Calculations on the gas-phase ligand-exchange TS for WO2Cl2 + AlH3 → WH(O)2Cl + AlH2Cl (reaction step 2 of 2 on the singlet potential energy surface) with ωB97X-D3(BJ) yield an unsigned imaginary frequency νi of 116 1/cm, a r_W–Al (extra reactant–reactant bond) of 2.90 Å, a Mayer bond order for the additional inter-reactant W-Al bond of 0.25 and a total Hirshfeld charge of the reactant 1 fragment of -0.08 e.
With optB88-vdW//rev-vdW-DF2, we obtain for CH2(a) → CH(a) + H(a) on NiSi(111)-Ni/Si (remark: not checked against measurements) a reaction energy with each species adsorbed separately of 0.04 eV.
With transition-state theory on rev-vdW-DF2//r2SCAN+rVV10, we obtain for aniline adsorbed on bare Ta(110) (1.23 nm² cell) (remark: this method missed its lab check on desorption) an activation energy for molecular desorption from the Arrhenius equation at 250 °C of 3.20 eV, a log10 k_des (k_des in s⁻¹) for desorption of the intact molecule at 150 °C of -18.7, a log10 k_des (k_des in s⁻¹) for desorption of the intact molecule at 250 °C of -11.4, a log10 k_des (k_des in s⁻¹) for desorption of the intact molecule at 350 °C of -6.5 and a log10 k_des (k_des in s⁻¹) for desorption of the intact molecule at 450 °C of -2.9.
With rev-vdW-DF2, we obtain for an ordered monolayer of the thiol C10H5F17S (R-SH → RS* + H*, R = 1H,1H,2H,2H-perfluorodecyl, H* on a surface anion) on clean TiO2 anatase (101) (3.45 molecules/nm², 2 per cell) (remark: this kind of calculation missed its lab check; such tilts were far too large; protons moved, so the layer isn't quite the equation's product) an average tilt of the tails away from the perpendicular to the surface of 28.5 deg.
With RPBE//rev-vdW-DF2, we obtain for the CO adlayer on the Si-terminated (10-11) surface of hexagonal MoSi2 (A = 1.07 nm²) (remark: not checked against measurements; the surface itself rearranges; at best metastable in rev-vdW-DF2) an average E_ads at 13.1 adsorbates/nm², negative for exothermic adsorption of 0.02 eV.
Calculations on the gas-phase dissociative ionization e⁻ + BMe2 → BMe⁺ + CH3 + 2 e⁻ with PBE0-D3(BJ)//ωB97X-D3(BJ) (remark: not checked against measurements) yield a thermodynamic energy threshold E_thr at 0 K of 11.98 eV.
With r2SCAN + T-matrix and Boltzmann transport, we obtain for a Ta substitutional (Ta_Si) in diamond cubic Si (q = +1, Ta relaxed off-site, no electron–phonon scattering, defect density 1e20 cm⁻³) (remark: this method missed its lab check on dopants that give free carriers) a lattice thermal conductivity κL at 300 K in the mass-only approximation for defect scattering of 61.1 W m-1 K-1 and a κL (300 K, defect IFC perturbation only) of 77.5 W m-1 K-1.
Calculations on brittle cleavage parallel to the (111) crystallographic plane of Co [Fm-3m, no. 225] (cleaved between atomic layers spaced 2.00 Å apart) with DFT (PBEsol) yield a broken-bond density of 57.6 per nm² and a longitudinal stiffness coefficient C_nnnn along the plane normal n of 473 GPa.
With r2SCAN+rVV10, we obtain for BCl3 adsorbed on bare Cu(100) (coverage 0.99 per nm², intact) (remark: this method missed its lab check) an energy of adsorption, negative when adsorption is favorable of -1.04 eV.
Calculations on the +2 charge state of a peroxide created by self-trapping of holes in a-In-Zn-O (In-to-Zn ratio of 1 to 1) (on atoms within a few Å of an O site at the top of the valence band, originally bonded to Zn at 1.97 Å, Zn at 2.05 Å, In at 2.15 Å, In at 2.19 Å, Fermi level at the conduction band minimum, against the perfect film) with DFT (r2SCAN) (remark: a learned potential made the glass; not checked against measurements, and a related check on crystals missed; one site in one model; includes a lasting rearrangement of the glass) yield an energy required to form the defect in charge state +2 of 1.80 eV.
With B2GP-PLYP-D3(BJ)//ωB97X-D3(BJ), we obtain for the gas-phase dissociative electron attachment e⁻ + BCl2(OtBu) → BCl(OtBu)⁻ (as loosely held pieces) + Cl (remark: not checked against measurements) a thermodynamic energy threshold E_thr at 0 K of 3.80 eV.
With r2SCAN+rVV10, we obtain for the etch step (*O)2Si(CH3)2 + HF(g) + H2O(g) → (*O)2SiF(CH3) + CH4(g) + H2O(g) (HF replacing CH3, with H2O as the proton's relay) on amorphous SiO2 with a surface Si-CH3 density of 4.1 nm⁻² (cleavage of the 1.85 Å bond of the Si initially coordinated by O at 1.64 and 1.65 Å and C at 1.84 and 1.85 Å, cell area 1.45 nm²) (remark: not checked against measurements; may include the release of crowding strain; one patch of a glass that a learned potential made; one site of one small amorphous model) a net energy change from isolated reactants to isolated products of -1.66 eV and a ΔE (separated reactants → adsorbed products) of -2.14 eV.
Calculations on gaseous SF5Br (name: bromopentafluorosulfur) with r2SCAN-D4//ωB97X-D3(BJ) yield an AIE of 10.93 eV.
With PBE0-D3(BJ)//ωB97X-D3(BJ), we obtain for the gas-phase dissociative electron attachment e⁻ + GeMe3(NEtMe) → GeMe3⁻ + NEtMe (remark: not checked against measurements) a thermodynamic energy threshold E_thr at 0 K of 1.94 eV.
With DFT (LDA), we obtain for polar orthorhombic (Pca21) HfO2 with Co on 3.12% of the cation sites and compensating vacancies on 1.56% of the O sites (stress-free, one quasi-random Hf31CoO63 cell, single domain, axis 1 the long one and 3 along the polarization as counted from fluorite) (remark: not checked against measurements; the gap is narrow, which makes responses unsure) a stress-form piezoelectric constant (e33) of -1.42 C/m2, a stress-form piezoelectric constant (e31) of -1.25 C/m2, a stress-form piezoelectric constant (e32) of -1.43 C/m2, a stress-form piezoelectric constant (e15) of -0.17 C/m2 and a stress-form piezoelectric constant (e24) of 0.68 C/m2.
With binary-encounter-Bethe (BEB) theory on Hartree-Fock orbitals with an ωB97M-V threshold, we obtain for gaseous WMe6 (name: hexamethyltungsten) (remark: not checked against measurements; Hartree-Fock's electronic state may differ from DFT's) a total electron impact ionisation cross-section at 10 eV of 0.216 Å², a total electron impact ionisation cross-section at 12 eV of 0.867 Å², a total electron impact ionisation cross-section at 15 eV of 2.90 Å², a total electron impact ionisation cross-section at 20 eV of 8.47 Å², a total electron impact ionisation cross-section at 30 eV of 16.1 Å² and a total electron impact ionisation cross-section at 50 eV of 22.2 Å².
With ωB97M-V//ωB97X-D3(BJ), we obtain for gaseous CH2I2 (name: diiodomethane) (remark: not checked against measurements) an IE_ad (rearranged cation structure) of 9.10 eV, a vertical electron affinity of 0.07 eV and an adiabatic EA (anion relaxes to weakly associated fragments) of 1.13 eV.
Calculations on CH2CHCC/Al3Ta(110) (Al-terminated) with rev-vdW-DF2 yield an adsorbate net charge from Bader charge analysis of -2.91 e, an adsorption-induced work function change at a coverage of one adsorbate per 1.4 nm² of 0.12 eV and an upper end of the adsorbate's harmonic vibrational spectrum of 2956 1/cm.
Calculations on the C_i-N_i defect pair in CuAl2 intermetallic [I4/mcm, no. 140] (96-site supercell of the θ phase, d(C–N) = 3.47 Å, 1 host atom adjacent to both, CN(C–Al) = 5, CN(N–Al) = 4) with DFT (r2SCAN) yield a relaxation volume difference ΔΩ_rel (pair minus sum of isolated defects) of -0.6 Å³, a maximum host-atom displacement of 0.48 Å, a nearest C–Al separation of 1.93 Å and a nearest N–Al separation of 1.89 Å.
With r2SCAN+rVV10, we obtain for Hf0.5Zr0.5O2 in the antipolar Pbca structure with a cation-site Ge doping level of 6.25% (epitaxially strained to the (111) plane of the polar phase at -2% biaxial strain, in its own lowest-energy orientation, single Hf15Zr15Ge2O64 SQS) an effective coordination number of Ge of 5.8, a d_mean(Ge), bond length of 1.939 Å, an effective coordination number of Hf of 6.8, a d_mean(Hf), bond length of 2.123 Å, an effective coordination number of Zr of 6.8 and a d_mean(Zr), bond length of 2.134 Å.
Calculations on a neutral F atom interacting with a neutral Y atom in vacuum (lowest potential curve found, separated-atom asymptote set to zero) with scalar-relativistic r2SCAN (remark: not checked against measurements) yield a pair potential V(r) at r = 1 Å of 47.44 eV, a pair potential V(r) at r = 1.1 Å of 27.68 eV, a pair potential V(r) at r = 1.2 Å of 14.94 eV, a pair potential V(r) at r = 1.3 Å of 6.599 eV, a pair potential V(r) at r = 1.4 Å of 1.090 eV and a pair potential V(r) at r = 1.5 Å of -2.469 eV.
Calculations on the reaction [Ca(H2O)9]²⁺ + NO3⁻ ⇌ [Ca(NO3)(H2O)6]⁺ + 3 H2O in aqueous solution (ligand, in any protonation state: nitrate) with ωB97M-V/SMD//B3LYP-D4 with no outer waters (remark: this method missed its lab check; the method's mean absolute error on like measurements is 8.1 log units) yield a lg K for complex formation at 25 °C of 6.0 and a standard molar Gibbs energy of reaction at 25 °C of -34.5 kJ mol⁻¹.
Calculations on HfSi [Pnma] (stoichiometric crystal) with r2SCAN + transition-state theory with r2SCAN vibrations (remark: this method missed its lab check on diffusion in compounds; a lower path may exist) yield an activation energy for net-transport (non-tracer) diffusion of whole formula units along the c axis at 300 °C of 6.09 eV, a log10[Df.u. (cm² s⁻¹)] for net mass transport, not tracer diffusion, at 100 °C, ∥ c of -81.9, a log10[Df.u. (cm² s⁻¹)] for net mass transport, not tracer diffusion, at 300 °C, ∥ c of -53.3, a log10[Df.u. (cm² s⁻¹)] for net mass transport, not tracer diffusion, at 400 °C, ∥ c of -45.3, a pre-exponential factor of the net-transport (non-tracer) diffusion coefficient of whole formula units along the c axis of 2 cm²/s and a c-axis activation volume for net diffusive transport of whole formula units (not tracer diffusion) of 1.60 atomic volumes.
Calculations on the gas-phase dissociative ionization e⁻ + VO(OiPr) → VO⁺ + OiPr + 2 e⁻ with ωB97M-V//ωB97X-D3(BJ) (remark: not checked against measurements) yield a thermodynamic energy threshold E_thr at 0 K of 11.29 eV.